Relaxed structures from a DFT study of MoO2Cl2 adsorbed on bare TaC(100)

They can include metastable forms and reference structures, such as a clean host or a free molecule. Learned potentials proposed many of the starting structures, and made any amorphous part.

A slab (C52Cl2MoO2Ta52), relaxed in r2SCAN+rVV10 with the first 52 atoms held:
109
Lattice="11.3545 0 0 0 11.3545 0 0 0 28" pbc="T T F"
C 0 0 5
Ta 2.184 0.437 5
C 4.367 0.873 5
Ta 6.551 1.31 5
C 8.734 1.747 5
Ta 10.918 2.184 5
C 1.747 2.62 5
Ta 3.93 3.057 5
C 6.114 3.494 5
Ta 8.298 3.93 5
C 10.481 4.367 5
Ta 1.31 4.804 5
C 3.494 5.241 5
Ta 5.677 5.677 5
C 7.861 6.114 5
Ta 10.044 6.551 5
C 0.873 6.987 5
Ta 3.057 7.424 5
C 5.241 7.861 5
Ta 7.424 8.298 5
C 9.608 8.734 5
Ta 0.437 9.171 5
C 2.62 9.608 5
Ta 4.804 10.044 5
C 6.987 10.481 5
Ta 9.171 10.918 5
Ta 0 0 7.227
C 2.184 0.437 7.227
Ta 4.367 0.873 7.227
C 6.551 1.31 7.227
Ta 8.734 1.747 7.227
C 10.918 2.184 7.227
Ta 1.747 2.62 7.227
C 3.93 3.057 7.227
Ta 6.114 3.494 7.227
C 8.298 3.93 7.227
Ta 10.481 4.367 7.227
C 1.31 4.804 7.227
Ta 3.494 5.241 7.227
C 5.677 5.677 7.227
Ta 7.861 6.114 7.227
C 10.044 6.551 7.227
Ta 0.873 6.987 7.227
C 3.057 7.424 7.227
Ta 5.241 7.861 7.227
C 7.424 8.298 7.227
Ta 9.608 8.734 7.227
C 0.437 9.171 7.227
Ta 2.62 9.608 7.227
C 4.804 10.044 7.227
Ta 6.987 10.481 7.227
C 9.171 10.918 7.227
Ta 2.153 0.433 9.395
Ta 6.613 1.271 9.403
Ta 10.883 2.125 9.406
Ta 3.941 3.071 9.38
Ta 8.306 3.892 9.392
Ta 1.325 4.797 9.381
Ta 5.661 5.688 9.378
Ta 10.043 6.581 9.394
Ta 3.047 7.408 9.377
Ta 7.457 8.358 9.409
Ta 0.377 9.204 9.421
Ta 4.841 10.049 9.391
C 4.371 0.876 9.471
C 8.74 1.739 9.489
C 1.739 2.616 9.472
C 6.12 3.483 9.473
C 10.484 4.365 9.471
C 3.494 5.241 9.468
C 7.859 6.115 9.472
C 0.869 6.997 9.472
C 5.249 7.865 9.473
C 9.604 8.744 9.485
C 2.619 9.605 9.473
C 6.996 10.482 9.491
C 11.345 11.35 9.485
Ta 9.172 10.918 9.67
Ta 4.343 0.888 11.524
Ta 1.759 2.644 11.526
Ta 6.096 3.501 11.529
Ta 10.5 4.393 11.526
Ta 3.495 5.241 11.532
Ta 7.843 6.089 11.519
Ta 0.899 6.981 11.53
Ta 5.231 7.837 11.53
Ta 2.64 9.589 11.524
Ta 0.086 0.003 11.71
C 2.207 0.441 11.683
C 6.528 1.328 11.662
C 10.938 2.201 11.676
C 3.937 3.058 11.708
C 8.296 3.949 11.708
C 1.315 4.8 11.71
C 5.677 5.679 11.709
C 10.051 6.526 11.683
C 3.057 7.42 11.71
C 7.41 8.277 11.677
Ta 9.622 8.647 11.709
C 0.45 9.157 11.7
C 4.784 10.04 11.708
C 9.173 10.915 11.732
Ta 8.739 1.846 11.796
Ta 6.892 10.453 11.797
Mo 9.004 11.032 13.685
O 8.763 1.534 13.764
O 7.196 10.54 13.763
Cl 0.07 0.054 14.247
Cl 9.581 8.649 14.246

A slab (C52Cl2MoO2Ta52), relaxed in r2SCAN+rVV10 with the first 52 atoms held:
109
Lattice="11.3545 0 0 0 11.3545 0 0 0 28" pbc="T T F"
C 0 0 5
Ta 2.184 0.437 5
C 4.367 0.873 5
Ta 6.551 1.31 5
C 8.734 1.747 5
Ta 10.918 2.184 5
C 1.747 2.62 5
Ta 3.93 3.057 5
C 6.114 3.494 5
Ta 8.298 3.93 5
C 10.481 4.367 5
Ta 1.31 4.804 5
C 3.494 5.241 5
Ta 5.677 5.677 5
C 7.861 6.114 5
Ta 10.044 6.551 5
C 0.873 6.987 5
Ta 3.057 7.424 5
C 5.241 7.861 5
Ta 7.424 8.298 5
C 9.608 8.734 5
Ta 0.437 9.171 5
C 2.62 9.608 5
Ta 4.804 10.044 5
C 6.987 10.481 5
Ta 9.171 10.918 5
Ta 0 0 7.227
C 2.184 0.437 7.227
Ta 4.367 0.873 7.227
C 6.551 1.31 7.227
Ta 8.734 1.747 7.227
C 10.918 2.184 7.227
Ta 1.747 2.62 7.227
C 3.93 3.057 7.227
Ta 6.114 3.494 7.227
C 8.298 3.93 7.227
Ta 10.481 4.367 7.227
C 1.31 4.804 7.227
Ta 3.494 5.241 7.227
C 5.677 5.677 7.227
Ta 7.861 6.114 7.227
C 10.044 6.551 7.227
Ta 0.873 6.987 7.227
C 3.057 7.424 7.227
Ta 5.241 7.861 7.227
C 7.424 8.298 7.227
Ta 9.608 8.734 7.227
C 0.437 9.171 7.227
Ta 2.62 9.608 7.227
C 4.804 10.044 7.227
Ta 6.987 10.481 7.227
C 9.171 10.918 7.227
Ta 2.173 0.42 9.379
Ta 6.589 1.372 9.404
Ta 10.857 2.216 9.409
Ta 3.967 3.065 9.392
Ta 1.279 4.802 9.394
Ta 5.735 5.642 9.406
Ta 10.011 6.491 9.422
Ta 3.064 7.439 9.381
Ta 7.428 8.266 9.396
Ta 0.452 9.16 9.378
Ta 4.789 10.054 9.38
Ta 9.166 10.954 9.39
C 11.35 0.008 9.473
C 4.377 0.879 9.473
C 8.732 1.755 9.491
C 1.745 2.618 9.472
C 6.122 3.499 9.49
C 10.471 4.363 9.485
C 3.495 5.244 9.471
C 7.865 6.104 9.485
C 0.864 6.983 9.473
C 5.245 7.852 9.472
C 9.61 8.732 9.474
C 2.62 9.607 9.468
C 6.985 10.484 9.471
Ta 8.297 3.931 9.67
Ta 4.359 0.853 11.529
Ta 1.771 2.602 11.52
Ta 3.467 5.259 11.526
Ta 0.88 7.012 11.531
Ta 5.217 7.872 11.527
Ta 9.626 8.755 11.524
Ta 2.62 9.608 11.533
Ta 6.972 10.457 11.524
Ta 0.024 11.344 11.53
C 2.182 0.435 11.709
C 6.532 1.288 11.662
C 10.938 2.169 11.678
C 3.912 3.055 11.709
C 8.299 3.932 11.732
Ta 10.566 4.382 11.71
C 1.336 4.809 11.684
C 5.66 5.697 11.677
Ta 7.858 6.2 11.71
C 10.058 6.565 11.701
C 3.06 7.428 11.711
C 7.419 8.322 11.684
C 0.441 9.17 11.711
C 4.803 10.05 11.709
C 9.175 10.898 11.709
Ta 8.762 1.652 11.797
Ta 6.014 3.499 11.796
Mo 8.184 3.764 13.683
O 8.673 1.956 13.764
O 6.327 3.523 13.764
Cl 10.563 4.336 14.246
Cl 7.804 6.182 14.245

A slab (C52Cl2MoO2Ta52), relaxed in r2SCAN+rVV10 with the first 52 atoms held:
109
Lattice="11.3545 0 0 0 11.3545 0 0 0 28" pbc="T T F"
C 0 0 5
Ta 2.184 0.437 5
C 4.367 0.873 5
Ta 6.551 1.31 5
C 8.734 1.747 5
Ta 10.918 2.184 5
C 1.747 2.62 5
Ta 3.93 3.057 5
C 6.114 3.494 5
Ta 8.298 3.93 5
C 10.481 4.367 5
Ta 1.31 4.804 5
C 3.494 5.241 5
Ta 5.677 5.677 5
C 7.861 6.114 5
Ta 10.044 6.551 5
C 0.873 6.987 5
Ta 3.057 7.424 5
C 5.241 7.861 5
Ta 7.424 8.298 5
C 9.608 8.734 5
Ta 0.437 9.171 5
C 2.62 9.608 5
Ta 4.804 10.044 5
C 6.987 10.481 5
Ta 9.171 10.918 5
Ta 0 0 7.227
C 2.184 0.437 7.227
Ta 4.367 0.873 7.227
C 6.551 1.31 7.227
Ta 8.734 1.747 7.227
C 10.918 2.184 7.227
Ta 1.747 2.62 7.227
C 3.93 3.057 7.227
Ta 6.114 3.494 7.227
C 8.298 3.93 7.227
Ta 10.481 4.367 7.227
C 1.31 4.804 7.227
Ta 3.494 5.241 7.227
C 5.677 5.677 7.227
Ta 7.861 6.114 7.227
C 10.044 6.551 7.227
Ta 0.873 6.987 7.227
C 3.057 7.424 7.227
Ta 5.241 7.861 7.227
C 7.424 8.298 7.227
Ta 9.608 8.734 7.227
C 0.437 9.171 7.227
Ta 2.62 9.608 7.227
C 4.804 10.044 7.227
Ta 6.987 10.481 7.227
C 9.171 10.918 7.227
Ta 2.122 0.469 9.409
Ta 6.588 1.318 9.392
Ta 3.9 3.055 9.394
Ta 8.355 3.895 9.406
Ta 1.277 4.744 9.422
Ta 5.684 5.692 9.381
Ta 10.048 6.519 9.395
Ta 3.073 7.414 9.378
Ta 7.41 8.308 9.38
Ta 0.432 9.207 9.391
Ta 4.793 10.028 9.379
Ta 9.209 10.98 9.403
C 11.353 0.008 9.491
C 4.366 0.872 9.472
C 8.742 1.752 9.49
C 1.737 2.616 9.486
C 6.116 3.497 9.471
C 10.486 4.357 9.485
C 3.484 5.236 9.473
C 7.865 6.106 9.472
C 0.876 6.986 9.474
C 5.24 7.861 9.468
C 9.605 8.738 9.471
C 2.616 9.616 9.473
C 6.997 10.486 9.473
Ta 10.917 2.184 9.67
Ta 4.392 0.856 11.52
Ta 6.088 3.512 11.526
Ta 3.5 5.265 11.531
Ta 7.836 6.125 11.527
Ta 0.892 7.008 11.525
Ta 5.24 7.862 11.533
Ta 9.592 8.71 11.524
Ta 2.644 9.598 11.53
Ta 6.98 10.461 11.529
C 2.204 0.423 11.678
C 6.533 1.308 11.709
C 10.92 2.186 11.732
Ta 1.834 2.635 11.709
C 3.956 3.063 11.684
C 8.28 3.95 11.676
Ta 10.478 4.454 11.71
C 1.324 4.818 11.7
C 5.681 5.682 11.711
C 10.04 6.575 11.684
C 3.061 7.423 11.711
C 7.423 8.303 11.708
C 0.441 9.152 11.709
C 4.802 10.043 11.709
C 9.152 10.895 11.662
Ta 8.635 1.752 11.795
Ta 0.026 11.259 11.797
Mo 10.802 2.017 13.684
O 11.294 0.209 13.764
O 8.946 1.775 13.765
Cl 1.829 2.59 14.246
Cl 10.424 4.435 14.246

A slab (C52Cl2MoO2Ta52), relaxed in r2SCAN+rVV10 with the first 52 atoms held:
109
Lattice="11.3545 0 0 0 11.3545 0 0 0 28" pbc="T T F"
C 0 0 5
Ta 2.184 0.437 5
C 4.367 0.873 5
Ta 6.551 1.31 5
C 8.734 1.747 5
Ta 10.918 2.184 5
C 1.747 2.62 5
Ta 3.93 3.057 5
C 6.114 3.494 5
Ta 8.298 3.93 5
C 10.481 4.367 5
Ta 1.31 4.804 5
C 3.494 5.241 5
Ta 5.677 5.677 5
C 7.861 6.114 5
Ta 10.044 6.551 5
C 0.873 6.987 5
Ta 3.057 7.424 5
C 5.241 7.861 5
Ta 7.424 8.298 5
C 9.608 8.734 5
Ta 0.437 9.171 5
C 2.62 9.608 5
Ta 4.804 10.044 5
C 6.987 10.481 5
Ta 9.171 10.918 5
Ta 0 0 7.227
C 2.184 0.437 7.227
Ta 4.367 0.873 7.227
C 6.551 1.31 7.227
Ta 8.734 1.747 7.227
C 10.918 2.184 7.227
Ta 1.747 2.62 7.227
C 3.93 3.057 7.227
Ta 6.114 3.494 7.227
C 8.298 3.93 7.227
Ta 10.481 4.367 7.227
C 1.31 4.804 7.227
Ta 3.494 5.241 7.227
C 5.677 5.677 7.227
Ta 7.861 6.114 7.227
C 10.044 6.551 7.227
Ta 0.873 6.987 7.227
C 3.057 7.424 7.227
Ta 5.241 7.861 7.227
C 7.424 8.298 7.227
Ta 9.608 8.734 7.227
C 0.437 9.171 7.227
Ta 2.62 9.608 7.227
C 4.804 10.044 7.227
Ta 6.987 10.481 7.227
C 9.171 10.918 7.227
Ta 2.194 0.44 9.365
Ta 6.598 1.276 9.418
Ta 10.89 2.147 9.412
Ta 3.928 3.068 9.381
Ta 8.292 3.902 9.386
Ta 1.32 4.805 9.373
Ta 5.657 5.691 9.375
Ta 10.036 6.567 9.392
Ta 3.046 7.41 9.371
Ta 7.453 8.355 9.411
Ta 0.389 9.179 9.414
Ta 4.854 10.055 9.405
C 4.378 0.878 9.474
C 8.738 1.736 9.487
C 1.739 2.618 9.471
C 6.108 3.493 9.461
C 10.479 4.363 9.465
C 3.49 5.242 9.469
C 7.849 6.111 9.455
C 0.867 6.992 9.471
C 5.246 7.87 9.473
C 9.602 8.743 9.486
C 2.627 9.605 9.47
C 7.008 10.488 9.49
C 0.005 11.349 9.489
Ta 9.148 10.914 9.628
Ta 4.358 0.887 11.534
Ta 1.748 2.652 11.529
Ta 6.068 3.508 11.523
Ta 10.489 4.388 11.52
Ta 3.488 5.248 11.532
Ta 7.822 6.08 11.511
Ta 0.889 6.98 11.531
Ta 5.24 7.85 11.535
Ta 2.655 9.584 11.526
Ta 0.145 0.009 11.598
C 2.195 0.437 11.709
C 6.511 1.351 11.654
Ta 8.671 1.9 11.657
C 10.923 2.19 11.693
C 3.925 3.063 11.709
C 8.288 3.965 11.693
C 1.312 4.796 11.709
C 5.663 5.684 11.708
C 10.053 6.51 11.701
C 3.047 7.424 11.706
C 7.393 8.256 11.652
Ta 9.584 8.56 11.655
C 0.442 9.155 11.7
C 4.791 10.044 11.743
Ta 6.945 10.481 11.712
C 9.162 10.913 11.855
O 10.033 11.109 13.026
Mo 8.197 10.73 14.053
Cl 8.346 1.81 14.224
Cl 9.275 8.543 14.221
O 7.027 10.496 15.232

A slab (C52Cl2MoO2Ta52), relaxed in rev-vdW-DF2 with the first 52 atoms held:
109
Lattice="11.3795 0 0 0 11.3795 0 0 0 28.0616" pbc="T T F"
C 0 0 5.011
Ta 2.189 0.438 5.011
C 4.377 0.875 5.011
Ta 6.565 1.313 5.011
C 8.753 1.751 5.011
Ta 10.942 2.189 5.011
C 1.751 2.626 5.011
Ta 3.939 3.064 5.011
C 6.128 3.502 5.011
Ta 8.316 3.939 5.011
C 10.504 4.377 5.011
Ta 1.313 4.815 5.011
C 3.502 5.253 5.011
Ta 5.69 5.69 5.011
C 7.878 6.128 5.011
Ta 10.066 6.565 5.011
C 0.875 7.002 5.011
Ta 3.064 7.44 5.011
C 5.253 7.878 5.011
Ta 7.44 8.316 5.011
C 9.629 8.753 5.011
Ta 0.438 9.191 5.011
C 2.626 9.629 5.011
Ta 4.815 10.066 5.011
C 7.002 10.504 5.011
Ta 9.191 10.942 5.011
Ta 0 0 7.243
C 2.189 0.438 7.243
Ta 4.377 0.875 7.243
C 6.565 1.313 7.243
Ta 8.753 1.751 7.243
C 10.942 2.189 7.243
Ta 1.751 2.626 7.243
C 3.939 3.064 7.243
Ta 6.128 3.502 7.243
C 8.316 3.939 7.243
Ta 10.504 4.377 7.243
C 1.313 4.815 7.243
Ta 3.502 5.253 7.243
C 5.69 5.69 7.243
Ta 7.878 6.128 7.243
C 10.066 6.565 7.243
Ta 0.875 7.002 7.243
C 3.064 7.44 7.243
Ta 5.253 7.878 7.243
C 7.44 8.316 7.243
Ta 9.629 8.753 7.243
C 0.438 9.191 7.243
Ta 2.626 9.629 7.243
C 4.815 10.066 7.243
Ta 7.002 10.504 7.243
C 9.191 10.942 7.243
Ta 2.134 0.467 9.431
Ta 6.6 1.321 9.416
Ta 3.91 3.06 9.418
Ta 8.368 3.908 9.428
Ta 1.283 4.761 9.442
Ta 5.696 5.701 9.404
Ta 10.072 6.535 9.42
Ta 3.076 7.432 9.402
Ta 7.429 8.325 9.404
Ta 0.432 9.225 9.415
Ta 4.806 10.054 9.403
Ta 9.225 10.998 9.426
C 11.378 0.007 9.507
C 4.376 0.874 9.492
C 8.76 1.756 9.506
C 1.742 2.622 9.5
C 6.129 3.505 9.491
C 10.508 4.368 9.5
C 3.494 5.248 9.493
C 7.882 6.121 9.492
C 0.878 7.001 9.493
C 5.252 7.878 9.49
C 9.627 8.757 9.491
C 2.623 9.636 9.493
C 7.011 10.509 9.493
Ta 10.942 2.189 9.667
Ta 4.4 0.859 11.55
Ta 6.103 3.519 11.555
Ta 3.509 5.276 11.56
Ta 7.856 6.139 11.556
Ta 0.893 7.022 11.554
Ta 5.252 7.879 11.562
Ta 9.614 8.731 11.554
Ta 2.649 9.618 11.559
Ta 6.995 10.486 11.558
C 2.209 0.424 11.701
C 6.547 1.312 11.732
C 10.945 2.192 11.749
Ta 1.832 2.641 11.726
C 3.964 3.07 11.711
C 8.299 3.96 11.701
Ta 10.501 4.458 11.726
C 1.327 4.829 11.722
C 5.693 5.694 11.734
C 10.062 6.59 11.711
C 3.068 7.44 11.735
C 7.439 8.321 11.732
C 0.442 9.172 11.732
C 4.813 10.066 11.733
C 9.172 10.92 11.688
Ta 8.66 1.755 11.803
Ta 0.025 11.291 11.803
Mo 10.826 2.018 13.707
O 11.324 0.21 13.794
O 8.967 1.782 13.795
Cl 1.832 2.599 14.268
Cl 10.451 4.443 14.268

A slab (C52Cl2MoO2Ta52), relaxed in vdW-DF2 with the first 52 atoms held:
109
Lattice="11.6168 0 0 0 11.6168 0 0 0 28.6468" pbc="T T F"
C 0 0 5.116
Ta 2.235 0.447 5.116
C 4.468 0.893 5.116
Ta 6.702 1.34 5.116
C 8.936 1.787 5.116
Ta 11.17 2.235 5.116
C 1.787 2.68 5.116
Ta 4.021 3.128 5.116
C 6.255 3.575 5.116
Ta 8.49 4.021 5.116
C 10.723 4.468 5.116
Ta 1.34 4.915 5.116
C 3.575 5.362 5.116
Ta 5.808 5.808 5.116
C 8.043 6.255 5.116
Ta 10.276 6.702 5.116
C 0.893 7.148 5.116
Ta 3.128 7.596 5.116
C 5.362 8.043 5.116
Ta 7.596 8.49 5.116
C 9.83 8.936 5.116
Ta 0.447 9.383 5.116
C 2.68 9.83 5.116
Ta 4.915 10.276 5.116
C 7.148 10.723 5.116
Ta 9.383 11.17 5.116
Ta 0 0 7.394
C 2.235 0.447 7.394
Ta 4.468 0.893 7.394
C 6.702 1.34 7.394
Ta 8.936 1.787 7.394
C 11.17 2.235 7.394
Ta 1.787 2.68 7.394
C 4.021 3.128 7.394
Ta 6.255 3.575 7.394
C 8.49 4.021 7.394
Ta 10.723 4.468 7.394
C 1.34 4.915 7.394
Ta 3.575 5.362 7.394
C 5.808 5.808 7.394
Ta 8.043 6.255 7.394
C 10.276 6.702 7.394
Ta 0.893 7.148 7.394
C 3.128 7.596 7.394
Ta 5.362 8.043 7.394
C 7.596 8.49 7.394
Ta 9.83 8.936 7.394
C 0.447 9.383 7.394
Ta 2.68 9.83 7.394
C 4.915 10.276 7.394
Ta 7.148 10.723 7.394
C 9.383 11.17 7.394
Ta 2.148 0.491 9.636
Ta 6.747 1.351 9.6
Ta 3.982 3.123 9.607
Ta 8.566 3.969 9.632
Ta 1.294 4.834 9.645
Ta 5.816 5.828 9.584
Ta 10.283 6.662 9.61
Ta 3.149 7.587 9.581
Ta 7.575 8.499 9.583
Ta 0.44 9.425 9.598
Ta 4.906 10.254 9.583
Ta 9.435 11.255 9.632
C 11.613 0.013 9.734
C 4.47 0.89 9.705
C 8.949 1.794 9.733
C 1.77 2.674 9.722
C 6.253 3.579 9.703
C 10.73 4.451 9.722
C 3.562 5.358 9.709
C 8.047 6.244 9.707
C 0.898 7.15 9.707
C 5.362 8.042 9.706
C 9.826 8.936 9.702
C 2.677 9.84 9.709
C 7.162 10.728 9.708
Ta 11.17 2.237 9.981
Ta 4.505 0.864 11.788
Ta 6.21 3.606 11.795
Ta 3.577 5.401 11.803
Ta 8.006 6.26 11.798
Ta 0.922 7.184 11.793
Ta 5.362 8.042 11.809
Ta 9.8 8.896 11.792
Ta 2.722 9.823 11.803
Ta 7.148 10.688 11.8
C 9.362 11.143 11.939
C 2.257 0.43 11.955
C 6.678 1.337 11.983
Ta 1.918 2.696 12.004
C 4.053 3.135 11.953
C 8.467 4.043 11.955
Ta 10.727 4.6 12.006
C 1.357 4.932 11.978
C 5.81 5.815 11.975
C 10.269 6.733 11.952
C 3.134 7.597 11.977
C 7.594 8.493 11.973
C 0.453 9.357 11.985
C 4.914 10.274 11.975
Ta 8.776 1.8 12.113
C 11.177 2.245 12.068
Ta 0.029 11.462 12.113
Mo 11.065 2.082 14.038
O 11.554 0.216 14.09
O 9.155 1.827 14.092
Cl 1.904 2.653 14.608
Cl 10.67 4.571 14.609
